First-principles data

When ThHg₂ in P6₃/mmc ((10-10) biaxial strain, ε = -3.6%) is calculated with PBEsol, the DOS near E_F (about ±0.2 eV) is 0.698 states/eV per atom, the elastic strain energy is 22.27 meV/atom and the average of the two in-plane principal stresses (tension taken as positive) is -3.902 GPa. We ran PBEsol on TiPdNi₂Si₄ in Pm (applied [001]–[010] shear of +3.6%) and found that its DOS near E_F (about ±0.2 eV) is 0.572 states/eV per atom, its elastic strain energy is 2.614 meV/atom and its shear stress is 1.665 GPa. When NbWSi4 in Amm2 (+1.2% biaxial strain in the (010) plane) is calculated with PBEsol, the DOS near E_F (about ±0.2 eV) is 0.590 states/eV per atom and the average of the two in-plane principal stresses (tension taken as positive) is 3.506 GPa. When TaMoSe₂Te₂ in P-6m2 ((0001) biaxial strain, ε = +3.6%) is calculated with LDA (VWN), the DOS near E_F (about ±0.2 eV) is 0.600 states/eV per atom. We ran PBEsol on L21 Ni₂MnGa and found that its DOS near E_F (about ±0.2 eV) is 0.672 states/eV per atom, its mean Fermi velocity ⟨v_F⟩ is 4.261 10⁵ m/s, its spin polarization near E_F is -32.25 % and its maximum local spin moment is 3.297 μB. In the lab, it shows an ordered moment of 2.27 μB (for Mn, 230 K, Mn on Mn site). When NbMo in Cmmm is calculated with LDA, the DOS near E_F (about ±0.2 eV) is 0.588 states/eV per atom and the mean Fermi velocity ⟨v_F⟩ is 8.172 10⁵ m/s. We ran r²SCAN on orthorhombic PtSi in Pnma (-2.4% biaxial strain in the (001) plane) and found that its DOS near E_F (about ±0.2 eV) is 0.243 states/eV per atom, its elastic strain energy is 16.38 meV/atom and its average of the two in-plane principal stresses (tension taken as positive) is -7.282 GPa. When Zr2TiWSi4 in Pmm2 is calculated with PBEsol, the DOS near E_F (about ±0.2 eV) is 0.445 states/eV per atom. We ran rev-vdW-DF2 on In₂GaSeS₃ in P3m1 (+4.5% uniaxial deformation along [11-20]) and found that its DOS near E_F (about ±0.2 eV) is 0.424 states/eV per atom, its elastic strain energy is 3.768 meV/atom and its σ (uniaxial, tension positive) is 1.178 GPa. We ran revPBE on rocksalt ScS in Fm-3m and found that its DOS near E_F (about ±0.2 eV) is 0.508 states/eV per atom and its mean Fermi velocity ⟨v_F⟩ is 7.545 10⁵ m/s. We ran PBE on SrMn₂As₂ in P-3m1 ((0001)-plane biaxial strain: +1.6%, cell clamped out of plane) (remark: doubtful) and found that its DOS near E_F (about ±0.2 eV) is 0.174 states/eV per atom. When Ti2MoN3 in Immm (at 12 GPa) is calculated with LAK, the DOS near E_F (about ±0.2 eV) is 0.390 states/eV per atom. We ran PBEsol on FePd in Pm-3m (at 3 gigapascals) (remark: not the ground state) and found that its DOS near E_F (about ±0.2 eV) is 1.415 states/eV per atom, its mean Fermi velocity ⟨v_F⟩ is 2.794 10⁵ m/s, its spin polarization near E_F is -86.07 % and its maximum local spin moment is 3.031 μB. As measured, FePd (P4/mmm) at ambient pressure has an ordered moment of 2.9 μB (for Fe, neutron diffraction). We ran PBEsol on CsNbSe₃ in Pm-3m and found that its DOS near E_F (about ±0.2 eV) is 0.456 states/eV per atom. We ran LAK on Ag2PdSn in Pm (-1.5% biaxial strain in the (100) plane) and found that its DOS near E_F (about ±0.2 eV) is 0.323 states/eV per atom. When tetragonal WSi₂ in I4/mmm (-2% uniaxial deformation along [001]) is calculated with PBE, the DOS near E_F (about ±0.2 eV) is 0.079 states/eV per atom. We ran SCAN on ScNbTe3 in R-3 and found that its DOS near E_F (about ±0.2 eV) is 0.593 states/eV per atom. We ran PBE on Ba2TiTaO6 in P4/mmm (-1.5% biaxial strain in the (001) plane) and found that its DOS near E_F (about ±0.2 eV) is 0.230 states/eV per atom, its elastic strain energy is 7.364 meV/atom and its average of the two in-plane principal stresses (tension taken as positive) is -5.717 GPa. We ran vdW-DF-cx on MoP in P-6m2 (-3% biaxial strain in the (10-10) plane, other dimensions held) and found that its DOS near E_F (about ±0.2 eV) is 0.366 states/eV per atom, its mean Fermi velocity ⟨v_F⟩ is 6.543 10⁵ m/s, its elastic strain energy is 49.97 meV/atom and its average of the two in-plane principal stresses (tension taken as positive) is -19.96 GPa. When In2PSb in P3m1 (-1.2% biaxial strain in the (10-10) plane) is calculated with PBEsol (remark: doubtful), the DOS near E_F (about ±0.2 eV) is 0.048 states/eV per atom. We ran RPBE on PtCoSi in Pm (on the lattice of PtPdSi) and found that its DOS near E_F (about ±0.2 eV) is 0.649 states/eV per atom, its spin polarization near E_F is -69.26 % and its maximum local spin moment is 1.670 μB. When Sc₂YN₃ in I4/mmm is calculated with PBE, the DOS near E_F (about ±0.2 eV) is 0.018 states/eV per atom. We ran TPSS on ZnB2CSi in Pmn21 and found that its DOS near E_F (about ±0.2 eV) is 0.112 states/eV per atom. We ran PBE on SnCd2Se3 in I4/mmm (-2.4% biaxial strain in the (100) plane) and found that its DOS near E_F (about ±0.2 eV) is 0.171 states/eV per atom, its elastic strain energy is 8.764 meV/atom and its average of the two in-plane principal stresses (tension taken as positive) is -2.254 GPa.